First-principles data

crystal  space group  case  theory  computed band gap [eV]
ordered In0.25Al0.75P0.75Sb0.25  P3m1  -  LDA  0.29
ordered Ag2GeS2Te0.5Se0.5  Cm  -  B1WC  1.44
Nb5Fe  Cmmm  -  SCAN+rVV10  0.00
AuLiF6  R-3  -  LDA+U  2.08
ordered Mg0.5Zn0.5Te  R3m  -  r²SCAN  1.87
SrI2  P-62m  -  HSE06  4.05
BaLaNO  Cm  -  RS-DDH  2.16
Cs2NaGaBr6  Fm-3m  lattice fixed to that of Cs2NaInBr6  DD-r2SCANH  4.16
Al2GaSbAs2  P1  -  TPSS  0.87
SrPtTeO6  P312  under biaxial strain of -4.5% in the (0001) plane  HSE06  4.57
TaFePtPd  I-4m2  under biaxial strain of +2% in the (001) plane  MS1  0.00
Cs2K2OIBr  I4mm  lattice fixed to that of Cs2Rb2OIBr  GW (G0W0@PBEsol)  2.77